Computed values

compound & symmetry & system & method & result \\
\hline
orthorhombic ZrSi2C3 & Imm2 & -1.2% biaxial strain in the (100) plane & PBEsol & E_strain 5.052 meV per atom; average in-plane stress (tensile positive) -5.584 GPa \\
InAl2N3 & Imm2 & -0.5% biaxial strain in the (010) plane & PBEsol & E_strain 0.764 meV per atom; average in-plane stress (tensile positive) -1.843 GPa \\
Ba2BiNbO6 & R-3 & +2% biaxial strain in the (0001) plane, other dimensions held & MS1 & E_strain 10.62 meV per atom; average in-plane stress (tensile positive) 5.534 GPa \\
trigonal Zn2Cd6SSe7 & P3m1 & +4.5% biaxial strain in the (0001) plane & rev-vdW-DF2 & E_strain 26.38 meV per atom; average in-plane stress (tensile positive) 3.225 GPa \\
tetragonal Cd3Mg2Te5 & I-4m2 & +2.4% uniaxial strain along [100], other dimensions held & PBEsol & E_strain 3.607 meV per atom; uniaxial tensile stress (negative in compression) 1.403 GPa \\
monoclinic ZnTeO4 & P2/c & +1.2% biaxial strain in the (010) plane & r2SCAN+D3(BJ)-ATM+SOC & E_strain 2.762 meV per atom; average in-plane stress (tensile positive) 3.315 GPa \\
orthorhombic AlIn4P4Sb & Imm2 & -0.75% uniaxial strain along [010] & r²SCAN & E_strain 0.427 meV per atom; uniaxial tensile stress (negative in compression) -0.698 GPa \\
AgAlSiS4 & I-4 & +1% biaxial strain in the (001) plane, other dimensions held & r²SCAN & E_strain 1.201 meV per atom; average in-plane stress (tensile positive) 0.852 GPa \\
rock-salt GaN & Fm-3m & -1% uniaxial strain along [001] & GFN1-xTB (tight binding) & E_strain 0.646 meV per atom; uniaxial tensile stress (negative in compression) -1.922 GPa \\
orthorhombic SiGe & Amm2 & +4.5% shear strain between [100] and [001] & PET-MAD-S 1.6 (machine-learned potential) & E_strain 8.610 meV per atom; τ 2.779 GPa \\
rhombohedral ZnHg2Cd2Se5 & R3m & +2.4% biaxial strain in the (10-10) plane, other dimensions held & PBEsol & E_strain 11.19 meV per atom; average in-plane stress (tensile positive) 2.613 GPa \\
orthorhombic BaAsF & Cmcm & -2% biaxial strain in the (001) plane & r²SCAN & E_strain 6.712 meV per atom; average in-plane stress (tensile positive) -2.283 GPa \\